[r2SCAN ΔSCF on r2SCAN+rVV10 geometries] am-InGaZnO4 with a surface OH concentration of 6.9 per nm², surface Ga atom (bonded to 5 O, and to Cl of the adsorbate; 1.8 Å below the adsorbate-free surface's top heavy atom) beside intact adsorbed MoO2Cl2, coverage 0.86 per nm² (remark: its lab check passed, but had no case like this; one small patch, and a learned potential made the glass; the surface is metastable, as it has a lower form; partly dissociated, with a bond stretched by over 18%; its calibration, in a metal, may not carry over; at best metastable, as a reacted form is lower; a bond of the surface opens): core-level Ga 2p3/2 binding energy (from the vacuum level of the adsorbate-free surface, calibrated to one measured line) = 1122.48 eV